Simulation summary

When dibarium germanate (#11) is calculated with r2SCAN, the average electron effective mass is 0.44 m_e.
We ran SG4 on In4AlP3As2 (#119) and found that its average electron effective mass is 0.05 m_e.
When MgSn5Te6 (#12) is calculated with HSE06, the average electron effective mass is 0.21 m_e.
When a two-dimensional structure of yttrium tribromide (#148) (1-layer-thick film) is calculated with rVV10, the average electron effective mass is 1.17 m_e.
We ran HISS on Ga3Al2P4Sb (#8) and found that its average electron effective mass is 0.35 m_e.
We ran rVV10 on a two-dimensional structure of Mg2BrI3 (#6) (3-layer stack) and found that its average electron effective mass is 0.27 m_e.
When K2PbMo2O8 (#166) is calculated with GAM (remark: doubtful), the average electron effective mass is 1.51 m_e.
When Cu3Sc2InO6 (#12) is calculated with r2SCAN, the average electron effective mass is 0.75 m_e.
We ran OFR2 on InLaSe3 (P21/m) and found that its average electron effective mass is 0.24 m_e.
When TlGeSbBr6 (#149) is calculated with PBEsol (remark: doubtful), the average electron effective mass is 0.38 m_e.
We ran r2SCAN on LiCd2GaS4 (#121) and found that its average electron effective mass is 0.23 m_e.
When a two-dimensional structure of Sn2ZnO3 (#31) (1-layer-thick film) is calculated with HLE16, the average electron effective mass is 0.77 m_e.
We ran EV93 on ZrSn4S10 (#12) (remark: doubtful) and found that its average electron effective mass is 1.55 m_e.
We ran r2SCAN+D3(BJ) on a two-dimensional structure of AsSe2 (#5) (1-layer-thick film) and found that its average electron effective mass is 0.81 m_e.
When rubidium trichlorostannate (#38) is calculated with MS0, the average electron effective mass is 0.40 m_e.
We ran PBEsol on Cs3GaF6 (#148) and found that its average electron effective mass is 0.44 m_e.
We ran r2SCAN+D3(BJ) on Hf3Zr2SSe9 (#8) (remark: doubtful) and found that its average electron effective mass is 0.54 m_e.
When Cu2CdGeSe2S2 (#42) is calculated with r2SCAN, the average electron effective mass is 0.10 m_e.
When MgLi2SiSTe3 (#8) is calculated with PBEsol, the average electron effective mass is 0.37 m_e.
We ran rVV10 on a two-dimensional structure of W3Mo2S6Se4 (#8) (1-layer-thick film) and found that its average electron effective mass is 0.44 m_e.
When γ-H4NI is calculated with LDA, the average electron effective mass is 0.28 m_e.
We ran r2SCAN on LaTlInBiSe4 (#10) and found that its average electron effective mass is 0.21 m_e.
When Y4N2STe2 (#12) is calculated with PBEsol, the average electron effective mass is 0.55 m_e.
We ran TASK on Sn2SiS4 (#8) (remark: doubtful: the cells may differ in a second way, such as a distortion that only some of them made, so their differences needn't come from the stated change) and found that its average electron effective mass is 1.03 m_e.